{"compound": "amorphous InGaZnO4 (a-InGaZnO4)", "system": "Zn atom (neighbours O at 1.87, 1.91, 1.98 and 2.04 Å; nearest metal Zn at 2.83 Å), pristine, quenched model 7", "method": "HSE06 ΔSCF on r2SCAN geometries", "remark": "not checked against measurements; a learned potential made the glass", "core-level Zn 2p binding-energy shift (relative to its element's mean in the defect-free film) [eV]": -0.26}